Relaxed structures from a DFT study of Au on Ga's site at the Ga core of the 30° Shockley partial in GaAs (F-43m)

They can include metastable forms and reference structures, such as a clean host or a free molecule. Learned potentials proposed many of the starting structures, and made any amorphous part.

The defect in the dipole's cell (As288AuGa287, charge +1, net moment 1 μB), relaxed in r2SCAN:
576
Lattice="21.4436 -19.6645 0.9696 20.3312 19.6645 -0.8532 0 0 16.0337" pbc="T T T"
As 12.494 9.41 -0.358
Ga 28.723 10.214 -0.284
As 17.193 6.135 -0.181
Ga 26.451 6.94 -0.2
As 19.487 9.397 -0.165
As 26.424 9.389 -0.208
Ga 14.829 10.217 -0.235
Ga 21.802 10.209 -0.158
As 14.854 12.68 -0.213
Ga 24.114 13.478 -0.154
As 21.908 2.851 -0.063
Ga 17.258 3.684 -0.113
Ga 24.21 3.671 -0.088
As 24.148 6.122 -0.145
Ga 19.513 6.944 -0.148
As 21.804 12.663 -0.128
Ga 17.186 13.491 -0.138
As 17.25 15.949 -0.056
As 24.139 15.932 -0.082
Ga 19.584 16.78 -0.028
As 12.968 -0.458 0.142
As 19.722 -0.416 0.074
Ga 15.212 0.414 0.057
Ga 22.023 0.4 0.061
Ga 12.987 -2.92 0.286
Ga 26.857 -2.86 0.251
As 29.298 -6.929 0.408
As 31.653 -3.553 0.416
Ga 10.729 -6.309 0.466
Ga 31.623 -6.047 0.507
As 10.757 -3.9 0.473
As 8.393 -7.016 0.595
Ga 6.102 -2.902 0.715
Ga 34.037 -2.814 0.806
As 6.144 -0.428 0.855
Ga 3.908 0.444 0.959
As 34.446 -0.384 1.128
As 41.232 -0.421 1.093
Ga 38.943 0.416 1.151
As 4.224 2.886 1.196
Ga 6.585 3.687 1.263
As 6.639 6.145 1.368
Ga 34.518 3.745 1.458
As 34.535 6.189 1.516
Ga 8.983 6.93 1.558
Ga 11.327 10.254 1.62
Au 32.232 0.426 1.668
As 11.428 2.809 1.683
As 32.235 2.951 1.655
As 13.688 6.132 1.723
Ga 29.911 6.979 1.678
As 29.895 9.42 1.698
As 9.584 -0.624 1.761
Ga 13.742 3.675 1.8
Ga 27.659 3.689 1.845
As 27.618 6.139 1.798
Ga 16.016 6.947 1.807
As 16 9.404 1.783
As 22.959 9.39 1.842
Ga 18.325 10.214 1.836
Ga 25.267 10.203 1.804
As 25.262 12.653 1.831
As 18.429 2.857 1.915
As 25.372 2.853 1.923
Ga 20.74 3.672 1.927
As 20.676 6.124 1.865
Ga 22.987 6.938 1.857
As 18.34 12.671 1.867
Ga 20.66 13.488 1.887
Ga 25.519 0.402 2.034
As 20.713 15.944 1.966
Ga 23.029 16.775 1.951
As 16.274 -0.417 2.117
As 23.218 -0.42 2.066
As 29.992 -0.365 2.089
Ga 11.765 0.395 2.075
Ga 18.571 0.408 2.076
As 18.742 -16.784 2.189
Ga 21.055 -15.954 2.163
As 21.113 -13.499 2.243
As 21.041 -3.685 2.196
Ga 16.407 -2.869 2.218
Ga 23.353 -2.872 2.201
Ga 16.513 -12.667 2.297
Ga 23.433 -12.682 2.257
As 16.504 -10.219 2.327
As 23.452 -10.226 2.288
Ga 18.815 -9.404 2.286
Ga 25.777 -9.414 2.334
As 18.789 -6.952 2.272
As 25.767 -6.956 2.311
Ga 14.155 -6.161 2.348
Ga 21.101 -6.138 2.259
As 14.115 -3.708 2.305
As 28.053 -3.676 2.296
Ga 30.373 -2.794 2.345
Ga 28.092 -6.137 2.384
Ga 9.557 -3.013 2.404
As 30.449 -10.257 2.487
Ga 11.876 -9.446 2.46
As 11.861 -7.004 2.491
As 32.789 -6.931 2.54
Ga 7.234 -6.205 2.611
Ga 35.13 -6.148 2.748
As 7.252 -3.76 2.664
Ga 7.497 0.413 2.742
As 35.184 -3.682 2.823
Ga 37.542 -2.883 2.926
As 2.841 -0.425 2.968
Ga 0.56 0.423 3.026
As 37.78 -0.426 3.147
Ga 35.514 0.447 3.171
As 7.799 2.827 3.256
As 35.637 2.898 3.436
Ga 33.383 6.976 3.544
Ga 10.172 3.586 3.609
Ga 31.058 3.763 3.642
As 10.165 6.072 3.595
As 31.066 6.2 3.673
Ga 12.493 6.931 3.701
As 12.493 9.407 3.651
Ga 28.735 10.219 3.716
As 14.926 2.854 3.848
As 17.188 6.127 3.828
Ga 26.455 6.951 3.806
As 19.488 9.395 3.842
As 26.429 9.4 3.798
Ga 14.825 10.222 3.773
Ga 21.805 10.21 3.85
As 14.845 12.688 3.796
As 21.911 2.853 3.942
As 28.8 2.889 3.868
Ga 17.25 3.672 3.899
Ga 24.209 3.674 3.919
As 24.153 6.126 3.86
Ga 19.509 6.94 3.861
As 21.817 12.667 3.879
Ga 17.18 13.489 3.872
Ga 24.13 13.487 3.853
As 24.184 15.945 3.922
As 17.237 15.946 3.956
Ga 19.568 16.775 3.983
As 19.76 -0.419 4.071
As 26.607 -0.427 4.106
Ga 15.055 0.409 4.09
Ga 22.051 0.403 4.054
Ga 28.86 0.443 4.05
As 22.192 -16.781 4.163
Ga 24.52 -15.951 4.178
Ga 17.611 -15.948 4.214
As 17.574 -3.693 4.219
As 24.528 -3.692 4.231
Ga 19.875 -2.871 4.19
As 12.732 -0.438 4.197
As 17.648 -13.495 4.289
As 24.587 -13.497 4.265
Ga 19.961 -12.676 4.256
Ga 26.919 -12.687 4.331
As 19.968 -10.222 4.288
Ga 15.348 -9.418 4.344
Ga 22.285 -9.408 4.288
As 15.325 -6.97 4.337
As 22.265 -6.955 4.273
Ga 17.629 -6.145 4.278
Ga 24.585 -6.146 4.3
Ga 12.94 -2.887 4.298
Ga 26.847 -2.875 4.266
As 13.047 -10.253 4.429
As 26.949 -10.225 4.353
As 29.29 -6.94 4.417
As 31.633 -3.601 4.416
Ga 29.283 -9.414 4.465
Ga 10.671 -6.146 4.482
Ga 31.62 -6.088 4.511
As 10.638 -3.667 4.496
As 8.384 -6.998 4.6
Ga 6.173 -2.904 4.717
Ga 33.998 -2.876 4.824
As 6.422 -0.44 4.813
Ga 4.097 0.416 4.931
As 41.162 -0.425 5.116
As 34.288 -0.415 5.153
Ga 38.881 0.422 5.182
As 4.254 2.873 5.195
Ga 6.602 3.676 5.257
As 6.649 6.138 5.365
Ga 34.543 3.765 5.475
As 34.534 6.199 5.537
Ga 32.193 0.657 5.554
Ga 8.988 6.928 5.56
Ga 11.328 10.25 5.63
As 11.387 2.785 5.714
As 32.218 3.037 5.668
As 13.677 6.115 5.736
Ga 29.903 6.985 5.698
As 29.892 9.424 5.703
Ga 13.723 3.651 5.818
As 27.608 6.15 5.81
Ga 16.008 6.937 5.814
As 15.996 9.397 5.787
As 22.958 9.387 5.85
Ga 18.324 10.209 5.842
Ga 25.266 10.197 5.814
As 25.257 12.646 5.845
As 18.435 2.857 5.921
As 25.358 2.856 5.936
Ga 20.744 3.672 5.935
Ga 27.64 3.705 5.866
As 20.678 6.123 5.872
Ga 22.988 6.936 5.864
As 18.343 12.666 5.869
Ga 20.664 13.486 5.889
Ga 23.038 16.781 5.943
Ga 18.589 0.408 6.048
As 20.721 15.942 5.962
As 16.299 -0.422 6.063
As 23.17 -0.426 6.093
As 30.113 -0.412 6.058
Ga 25.449 0.405 6.08
As 18.728 -16.782 6.208
Ga 21.045 -15.951 6.177
As 21.035 -3.689 6.21
Ga 16.409 -2.874 6.211
Ga 23.344 -2.876 6.215
As 21.106 -13.497 6.254
Ga 16.511 -12.664 6.31
Ga 23.426 -12.676 6.268
As 16.503 -10.217 6.342
As 23.45 -10.221 6.297
Ga 18.813 -9.404 6.298
Ga 25.776 -9.411 6.346
As 18.785 -6.953 6.287
As 25.769 -6.953 6.321
Ga 14.16 -6.165 6.342
Ga 21.097 -6.141 6.272
As 14.118 -3.713 6.283
As 28.058 -3.674 6.311
Ga 11.628 0.383 6.271
Ga 11.876 -9.45 6.433
As 11.864 -7.01 6.431
Ga 28.097 -6.138 6.397
Ga 30.397 -2.864 6.372
As 30.45 -10.261 6.494
As 32.787 -6.937 6.554
Ga 7.229 -6.218 6.629
Ga 9.525 -3.012 6.62
As 7.228 -3.778 6.71
Ga 35.125 -6.143 6.763
As 35.166 -3.676 6.851
Ga 37.524 -2.88 6.934
As 2.877 -0.417 6.905
Ga 7.359 0.434 6.941
Ga 0.59 0.422 6.978
As 37.678 -0.416 7.156
As 9.521 -0.619 7.252
Ga 35.383 0.454 7.275
As 7.763 2.853 7.284
As 35.604 2.904 7.47
Ga 10.151 3.604 7.631
As 10.156 6.083 7.607
Ga 33.373 7 7.566
Ga 31.046 3.765 7.729
As 31.063 6.202 7.686
Ga 12.489 6.933 7.711
As 12.494 9.407 7.66
Ga 28.724 10.214 7.724
As 17.194 6.134 7.834
Ga 26.448 6.945 7.826
As 26.423 9.392 7.81
Ga 14.828 10.218 7.778
As 14.853 12.682 7.797
As 14.947 2.853 7.855
As 28.79 2.89 7.868
Ga 17.259 3.683 7.903
Ga 24.205 3.674 7.937
As 24.145 6.124 7.873
Ga 19.514 6.942 7.868
As 19.488 9.395 7.85
Ga 21.804 10.207 7.858
As 21.807 12.661 7.887
Ga 17.187 13.489 7.872
Ga 24.116 13.476 7.861
As 17.251 15.947 7.948
As 24.142 15.93 7.932
Ga 28.92 0.45 8.03
As 21.905 2.852 7.956
Ga 19.584 16.78 7.98
As 19.715 -0.417 8.092
As 26.649 -0.42 8.073
Ga 15.214 0.414 8.073
Ga 22.012 0.4 8.082
As 22.201 -16.783 8.16
Ga 17.591 -15.953 8.23
Ga 24.53 -15.954 8.175
As 17.558 -3.686 8.23
As 24.53 -3.69 8.238
Ga 19.862 -2.867 8.201
As 12.97 -0.458 8.158
As 17.64 -13.498 8.301
As 24.591 -13.5 8.264
Ga 19.954 -12.679 8.268
Ga 26.925 -12.697 8.333
As 19.968 -10.225 8.297
Ga 22.285 -9.41 8.299
As 15.311 -6.959 8.349
As 22.267 -6.956 8.282
Ga 17.618 -6.139 8.289
Ga 24.587 -6.145 8.31
Ga 12.987 -2.92 8.302
Ga 26.847 -2.87 8.28
As 13.028 -10.218 8.441
As 26.951 -10.233 8.36
Ga 15.338 -9.409 8.355
As 29.29 -6.943 8.429
As 31.643 -3.603 8.448
Ga 29.283 -9.418 8.473
Ga 10.73 -6.31 8.481
Ga 31.62 -6.087 8.526
As 10.758 -3.901 8.489
As 8.394 -7.016 8.606
Ga 6.105 -2.904 8.73
Ga 34.003 -2.809 8.86
As 6.15 -0.43 8.868
Ga 3.917 0.444 8.969
As 41.213 -0.419 9.089
Ga 38.918 0.416 9.143
As 34.142 -0.359 9.246
As 4.228 2.885 9.212
Ga 6.588 3.687 9.28
As 6.64 6.144 9.385
Ga 34.487 3.757 9.513
As 34.528 6.195 9.546
Ga 8.984 6.929 9.576
Ga 11.329 10.25 9.64
As 11.428 2.808 9.7
As 32.19 2.995 9.703
As 13.688 6.132 9.742
Ga 29.898 7.005 9.703
As 29.889 9.44 9.712
As 9.586 -0.625 9.778
Ga 13.743 3.675 9.818
As 27.615 6.14 9.82
Ga 16.016 6.947 9.822
As 16 9.403 9.795
Ga 25.268 10.204 9.824
As 25.262 12.654 9.849
As 18.429 2.858 9.933
As 25.371 2.856 9.946
Ga 20.739 3.674 9.948
Ga 27.662 3.687 9.9
As 20.676 6.125 9.883
Ga 22.987 6.939 9.877
As 22.959 9.391 9.86
Ga 18.326 10.213 9.85
As 18.341 12.669 9.878
Ga 20.662 13.487 9.9
As 30.031 -0.411 10.029
As 20.715 15.943 9.975
Ga 23.031 16.774 9.963
As 16.274 -0.415 10.135
As 23.203 -0.422 10.087
Ga 11.767 0.395 10.091
Ga 18.569 0.41 10.096
Ga 25.495 0.404 10.069
As 18.735 -16.788 10.207
Ga 21.05 -15.955 10.178
As 21.038 -3.686 10.214
Ga 16.407 -2.868 10.235
Ga 23.349 -2.873 10.223
As 21.109 -13.501 10.26
Ga 16.502 -12.664 10.32
Ga 23.43 -12.684 10.274
As 16.502 -10.217 10.346
As 23.45 -10.228 10.305
Ga 18.812 -9.404 10.304
As 18.787 -6.952 10.29
As 25.764 -6.959 10.33
Ga 21.099 -6.139 10.277
As 14.116 -3.705 10.322
As 28.045 -3.684 10.321
Ga 25.774 -9.416 10.352
Ga 14.155 -6.158 10.366
Ga 28.089 -6.141 10.406
Ga 9.558 -3.014 10.42
Ga 30.363 -2.83 10.367
Ga 32.165 0.653 10.406
As 30.45 -10.259 10.506
Ga 11.876 -9.439 10.48
As 11.861 -6.999 10.508
As 32.794 -6.937 10.563
Ga 7.235 -6.207 10.627
As 7.253 -3.762 10.681
Ga 35.136 -6.152 10.762
As 35.197 -3.693 10.836
Ga 7.498 0.412 10.759
Ga 37.553 -2.888 10.933
As 2.847 -0.426 10.971
Ga 0.569 0.424 11.017
As 37.792 -0.433 11.132
Ga 35.51 0.375 11.206
As 7.799 2.826 11.273
As 35.624 2.86 11.454
Ga 10.172 3.586 11.626
As 10.165 6.072 11.613
Ga 33.379 6.995 11.571
Ga 31.08 3.849 11.72
As 31.051 6.262 11.7
Ga 12.492 6.932 11.72
As 12.494 9.408 11.672
Ga 28.733 10.224 11.738
As 17.188 6.128 11.845
Ga 26.457 6.952 11.829
As 26.429 9.401 11.818
Ga 14.828 10.217 11.788
As 14.851 12.678 11.807
As 14.925 2.855 11.866
As 28.84 2.863 11.88
Ga 17.25 3.674 11.917
Ga 24.212 3.674 11.943
As 24.154 6.127 11.88
Ga 19.509 6.942 11.879
As 19.488 9.397 11.859
Ga 21.805 10.213 11.867
As 21.815 12.669 11.896
Ga 17.184 13.485 11.885
Ga 24.129 13.489 11.87
As 24.181 15.947 11.939
As 21.912 2.854 11.962
As 17.247 15.94 11.964
Ga 19.575 16.774 11.993
As 19.759 -0.417 12.091
As 26.627 -0.421 12.104
Ga 15.055 0.411 12.108
Ga 22.05 0.404 12.079
Ga 28.912 0.384 12.058
As 22.194 -16.781 12.172
Ga 17.587 -15.956 12.228
Ga 24.522 -15.95 12.19
As 17.575 -3.69 12.236
As 24.528 -3.692 12.248
Ga 19.875 -2.868 12.208
As 12.732 -0.437 12.215
As 17.644 -13.5 12.304
As 24.589 -13.496 12.28
Ga 19.956 -12.679 12.272
Ga 26.921 -12.684 12.348
As 19.967 -10.224 12.304
Ga 22.284 -9.409 12.305
As 22.265 -6.955 12.29
Ga 17.63 -6.141 12.296
Ga 24.585 -6.145 12.319
Ga 12.94 -2.885 12.315
Ga 26.844 -2.867 12.291
As 13.05 -10.238 12.449
As 26.952 -10.222 12.37
Ga 15.35 -9.409 12.362
As 15.327 -6.963 12.354
As 29.299 -6.932 12.434
As 31.661 -3.578 12.434
Ga 29.286 -9.407 12.482
Ga 10.671 -6.143 12.501
Ga 31.628 -6.065 12.527
As 10.637 -3.665 12.514
As 8.384 -6.994 12.619
Ga 6.171 -2.906 12.734
Ga 34.052 -2.847 12.844
As 6.417 -0.441 12.829
Ga 4.091 0.417 12.945
Ga 32.265 0.65 12.903
As 41.198 -0.428 13.109
As 34.404 -0.43 13.236
Ga 38.931 0.422 13.157
As 4.253 2.874 13.21
Ga 6.601 3.677 13.274
As 6.649 6.139 13.381
Ga 34.522 3.76 13.481
As 34.541 6.197 13.549
Ga 8.989 6.931 13.577
Ga 11.326 10.261 13.648
As 11.386 2.785 13.732
As 32.24 2.979 13.659
Ga 29.899 7.001 13.73
As 29.89 9.437 13.732
Ga 13.722 3.651 13.835
As 13.677 6.115 13.754
As 27.614 6.139 13.825
Ga 16.008 6.938 13.833
As 15.996 9.398 13.805
Ga 25.265 10.199 13.832
As 18.435 2.858 13.939
Ga 27.667 3.685 13.864
As 20.678 6.125 13.89
Ga 22.989 6.937 13.882
As 22.957 9.389 13.868
Ga 18.323 10.211 13.86
As 25.256 12.648 13.863
As 18.341 12.668 13.889
Ga 20.662 13.489 13.907
As 30.254 -0.338 14.024
As 25.373 2.855 13.952
Ga 20.744 3.673 13.953
As 20.717 15.945 13.981
Ga 23.035 16.782 13.961
As 16.3 -0.421 14.082
As 23.189 -0.422 14.109
Ga 18.59 0.409 14.067
Ga 25.477 0.403 14.09
As 18.735 -16.781 14.21
Ga 21.047 -15.948 14.186
As 21.037 -3.686 14.227
Ga 16.409 -2.873 14.229
Ga 23.347 -2.872 14.231
As 21.111 -13.495 14.268
Ga 16.511 -12.66 14.324
Ga 23.43 -12.672 14.282
As 23.454 -10.217 14.313
Ga 18.815 -9.401 14.314
As 18.787 -6.95 14.303
As 25.777 -6.945 14.337
Ga 21.099 -6.138 14.288
As 14.118 -3.71 14.301
As 28.08 -3.655 14.321
Ga 11.625 0.383 14.288
As 16.507 -10.213 14.358
Ga 25.78 -9.404 14.362
As 11.865 -7.005 14.45
Ga 14.161 -6.162 14.36
Ga 28.105 -6.117 14.41
Ga 30.405 -2.774 14.358
As 30.452 -10.256 14.511
Ga 11.875 -9.444 14.452
As 32.788 -6.923 14.573
Ga 7.228 -6.217 14.65
Ga 9.524 -3.011 14.638
As 7.226 -3.777 14.729
Ga 35.136 -6.159 14.776
As 35.199 -3.703 14.853
Ga 37.55 -2.884 14.946
As 2.875 -0.416 14.924
Ga 0.587 0.425 14.996
Ga 7.353 0.433 14.959
As 37.824 -0.431 15.15
Ga 35.574 0.445 15.208
As 9.517 -0.618 15.269
As 7.76 2.853 15.301
As 35.639 2.901 15.455
Ga 10.149 3.604 15.648
As 10.155 6.084 15.624
Ga 33.375 6.996 15.57
Ga 31.093 3.722 15.699
As 31.075 6.176 15.698
Ga 12.488 6.935 15.727
As 14.947 2.853 15.872
As 28.818 2.884 15.874
Ga 28.997 0.44 16.004
As 26.696 -0.411 16.076
As 22.199 -16.78 16.175
Ga 24.528 -15.953 16.191
Ga 17.606 -15.945 16.237
As 17.559 -3.685 16.247
Ga 19.864 -2.866 16.217
As 17.653 -13.493 16.312
As 24.592 -13.497 16.28
Ga 19.963 -12.674 16.282
Ga 26.927 -12.693 16.349
As 19.974 -10.221 16.313
Ga 22.29 -9.405 16.315
As 22.272 -6.951 16.297
Ga 17.619 -6.138 16.305
Ga 24.592 -6.139 16.323
As 24.539 -3.684 16.252
As 26.955 -10.227 16.376
Ga 15.34 -9.41 16.37
As 15.312 -6.96 16.365
As 13.03 -10.221 16.456
Ga 29.287 -9.406 16.488
